First-principles data

[MACE-MPA-0 (machine-learned potential)] Ni3In2Bi2 (C2/m) (remark: without LO-TO splitting): highest zone-center phonon = 178 cm⁻¹
[PET-OMat-S (machine-learned potential)] Ni2GeSi (Pmc21) (remark: without LO-TO splitting): highest zone-center phonon = 363 cm⁻¹
[DFT-PBE] tantalum niobium carbide TaNbC2 (P-6m2) (remark: without LO-TO splitting): highest zone-center phonon = 677 cm⁻¹
[DFT-PBEsol] InAl2PAs2 (Cm) (remark: without LO-TO splitting): highest zone-center phonon = 411 cm⁻¹
[SevenNet-l3i5 (machine-learned potential)] Cd5SSe4 (R3m) (remark: without LO-TO splitting): highest zone-center phonon = 251 cm⁻¹
[MACE-MPA-0 (machine-learned potential)] Ga5P2As2Sb (R3m) (remark: without LO-TO splitting): highest zone-center phonon = 348 cm⁻¹
[SevenNet-l3i5 (machine-learned potential)] PtPdGeSi (Pmc21) (remark: without LO-TO splitting): highest zone-center phonon = 353 cm⁻¹
[DFT-PBE] cesium potassium telluride CsKTe3 (Cmc21) (remark: without LO-TO splitting): highest zone-center phonon = 147 cm⁻¹
[DFT-PBE] calcium silver silicide Ca2AgSi (Amm2) (remark: without LO-TO splitting): highest zone-center phonon = 240 cm⁻¹
[DFT-PBE] Mo2AsP (Pmc21) (remark: without LO-TO splitting): highest zone-center phonon = 373 cm⁻¹
[rev-vdW-DF2] indium gallium sulfide InGaS2 (R3m) (remark: without LO-TO splitting): highest zone-center phonon = 318 cm⁻¹
[DFT-PBE] cadmium indium aluminum oxide CdInAlO4 (R3m) (remark: without LO-TO splitting): highest zone-center phonon = 649 cm⁻¹
[PET-OMat-S (machine-learned potential)] MgHgZnTe3 (P3m1) (remark: without LO-TO splitting): highest zone-center phonon = 248 cm⁻¹
[DFT-PBEsol] Ni2AsBi (P-6m2) (remark: without LO-TO splitting): highest zone-center phonon = 268 cm⁻¹
[DFT-PBEsol] GeSb2Se2Te2 (R-3m) (remark: without LO-TO splitting): highest zone-center phonon = 175 cm⁻¹
[DFT-PBEsol] tantalum niobium vanadium carbide TaNb3V2C6 (C2/m) (remark: without LO-TO splitting): highest zone-center phonon = 726 cm⁻¹